{"compound": "C1 Cs1 F1 O3 Pb1", "space_group": "P-6m2, no. 187", "system": "+0.5% biaxial strain in the (0001) plane", "method": "HSE06", "calculated smallest direct gap [eV]": 5.083, "energy relative to the unstrained cell [meV/atom]": 0.250, "mean in-plane stress, positive in tension [GPa]": 0.438}